Calculated properties

Pt2AgAuGa4 (Pm, No. 6), biaxial ε∥ = -1%, (010) plane by r²SCAN -> average DOS within approximately ±0.2 eV of the Fermi level 0.270 states/eV per atom, E(ε) − E(0) 1.534 meV/atom, ⟨σ∥⟩ (tension positive) -1.411 GPa
Ga5H9 (I4mm, No. 107), under 2 GPa by HSE06+D3 -> theoretical bandgap 2.87 eV